DFT results

Formula & System & Theory & Remark & Ideal coercive field from the steepest point of the switching energy profile, forward [MV/cm] & Intrinsic coercive field from the maximum slope of the switching path, backward [MV/cm] \\
\hline
cation-deficient wurtzite GaN with 6.25% of cation sites vacant to compensate Hf on 18.8% of cation sites & stress-free, one quasi-random Ga36Hf9N48 cell, uniform polarization reversal through the layered hexagonal structure & DFT-PBEsol & the same calculation in r2SCAN+rVV10 missed its lab check; real films switch at far lower fields & 24.2 & 26.1 \\
orthorhombic Pca2_1 ZrO$_{2}$ with Y and Ce on 12.5% and 6.25% of the cation sites and compensating V_O on 3.12% of the O sites & stress-free, one quasi-random Zr26Y4Ce2O62 cell, uniform polarization reversal through the tetragonal structure & r2SCAN+rVV10 & this method missed its lab check; the polar phase is strongly distorted; includes an atom's hop to another site; the path passes a structure below both polar states; real films switch at far lower fields & 6.8 & 8.6 \\
gadolinium-doped wurtzite Al$_{0.83}$Sc$_{0.17}$N (8.33% of cation sites) & stress-free, one quasi-random Al36Sc8Gd4N48 cell, uniform polarization reversal through the layered hexagonal structure & DFT-r2SCAN & the same calculation in r2SCAN+rVV10 missed its lab check; real films switch at far lower fields & 22.3 & 22.3 \\
Pca2₁ HfO$_{2}$ with Al on 12.5% and Nb on 12.5% of the cation sites & stress-free, one quasi-random Hf24Al4Nb4O64 cell, uniform polarization reversal with the polar and spacer layers swapping roles & DFT-PBEsol & the same calculation in r2SCAN+rVV10 missed its lab check; real films switch at far lower fields & 9.3 & 7.1 \\
HfO$_{2}$ (polar orthorhombic Pca2₁) doped with Sr on 3.12% of the cation sublattice and charge-balanced by vacancies on 1.56% of O sites & (111) film at -3% biaxial strain, one quasi-random Hf31SrO63 cell, uniform polarization reversal with oxygen crossing the cation planes, through Pbcm & DFT (LDA) & the same calculation in r2SCAN+rVV10 missed its lab check; real films switch at far lower fields & 17.7 & 22.8 \\
polar orthorhombic (Pca21) HfO$_{2}$ with Al on 3.12% of the cation sites and F on 1.56% of the anion sites & stress-free, one quasi-random Hf31AlO63F cell, uniform polarization reversal through the tetragonal structure & DFT-PBEsol & the same calculation in r2SCAN+rVV10 missed its lab check; the tetragonal structure is distorted; real films switch at far lower fields & 19.5 & 18.9 \\
polar orthorhombic (Pca21) ZrO2 with Mo on 6.25% of the cation sites and compensating vacancies on 3.12% of the cation sites & stress-free, one quasi-random Zr29Mo2O64 cell, uniform polarization reversal with oxygen crossing the cation planes, through Pbcm & r2SCAN+rVV10 & this method missed its lab check; real films switch at far lower fields & 14.8 & 18.9 \\
polar orthorhombic (Pca21) HfO2 with Ca on 3.12% of the cation sites and compensating vacancies on 1.56% of the O sites & (001) film at -2% biaxial strain, one quasi-random Hf31CaO63 cell, uniform polarization reversal through the tetragonal structure & r2SCAN+rVV10 & this method missed its lab check; real films switch at far lower fields & 15.3 & 12.6 \\
polar orthorhombic (Pca21) ZrO2 with Al on 6.25% of the cation sites, Ge on 3.12% of the cation sites and compensating vacancies on 1.56% of the O sites & stress-free, one quasi-random Zr29Al2GeO63 cell, uniform polarization reversal with oxygen crossing the cation planes, through Pbcm & DFT (LDA) & the same calculation in r2SCAN+rVV10 missed its lab check; the polar phase is strongly distorted; real films switch at far lower fields & 17.6 & 14.7 \\
orthorhombic Pca2_1 ZrO$_{2}$ with Al and Gd on 3.12% and 3.12% of the cation sites and compensating V_O on 1.56% of the O sites & stress-free, one quasi-random Zr30AlGdO63 cell, uniform polarization reversal with oxygen crossing the cation planes, through Pbcm & DFT (LDA) & the same calculation in r2SCAN+rVV10 missed its lab check; real films switch at far lower fields & 12.9 & 12.8 \\
polar orthorhombic (Pca21) HfO2 with La on 12.5% of the cation sites and Ta on 12.5% of the cation sites & stress-free, one quasi-random Hf24La4Ta4O64 cell, uniform polarization reversal with oxygen crossing the cation planes, through Pbcm & DFT (LDA) & the same calculation in r2SCAN+rVV10 missed its lab check; the polar phase is strongly distorted; real films switch at far lower fields & 17.8 & 17.7 \\
boron-doped wurtzite Al$_{0.75}$Sc$_{0.25}$N (8.33% of cation sites) & (0001) film at -1% biaxial strain, one quasi-random Al32Sc12B4N48 cell, uniform polarization reversal through the layered hexagonal structure & DFT (LDA) & the same calculation in r2SCAN+rVV10 missed its lab check; real films switch at far lower fields & 22.1 & 23.0 \\